With r²SCAN+rVV10 shifted to the HSE06 gap, we obtain for Cu1 Ga1 Se1 Te1 (Cc) a refractive index at long wavelengths of 3.05, an electronic permittivity of 9.30, a refractive index at 589 nm of 3.63, a birefringence at long wavelengths of 0.049, a birefringence at 589 nm of 0.172 and an onset of direct absorption at 1 per μm of 1.47 eV.
With r²SCAN, we obtain for O1 Y3 (P6_322) a shear modulus of 40.0 GPa, a Young's modulus of 101 GPa, a Poisson ratio of 0.26, a density of 5.02 g/cm³, a hydrostatic bulk modulus of 69.1 GPa and a universal anisotropy index of 0.14.
With r²SCAN+U, we obtain for α-MnTe2O5 a field gradient Vzz (Te) of -51.2 ×10²¹ V/m² and a field gradient's asymmetry (Te) of 0.55.
Calculations on Ag1 Sb1 Se3 Sn1 (P2_1/m) with r²SCAN+rVV10 shifted to the HSE06 gap yield a refractive index at 589 nm (at 50° from a) of 4.03, a refractive index at 589 nm (at 39° from c) of 5.02 and a refractive index at 589 nm (along b) of 5.74.
Calculations on PdC10N2H10Cl6 (P-1) with r²SCAN+rVV10 yield a mean Bader basin volume (N) of 13.6 Å³, a mean Bader basin volume (H) of 5.1 Å³, a mean Bader basin volume (Pd) of 18.1 Å³, a mean Bader basin volume (C) of 9.7 Å³ and a mean Bader basin volume (Cl) of 31.1 Å³.
Calculations on Eu2 O7 Ta2 (Cmcm) with HSE06 yield a calculated band gap of 0.0 eV.
Calculations on K1 Li6 O6 Rh1 (R-3m) with r²SCAN yield a quadrupole coupling size (Li) of 0.193 MHz, a highest NQR line (Li) of 0.098 MHz, a field gradient Vzz (Rh) of 12.1 ×10²¹ V/m², a field gradient's asymmetry (Rh) of 0.00, a field gradient Vzz (O) of 8.50 ×10²¹ V/m² and a field gradient's asymmetry (O) of 0.30.
Calculations on La5PSe4 (I4/mmm) with r²SCAN+rVV10 yield a permittivity at 633 nm (ε1) of 1.0 and a permittivity at 633 nm (ε2) of 2.6.